{"compound": "strontium calcium silver oxide SrCaAg2O4", "space_group": "P-1, #2", "method": "N12-SX", "effective mass of electrons [m_e]": 0.41}
{"compound": "CdZn7S6Se2", "space_group": "P1, #1", "system": "neutral V_{S} (site 1 of 6), 32 atoms per supercell, pure elements as reference", "method": "r²SCAN", "formation energy [eV]": 3.40}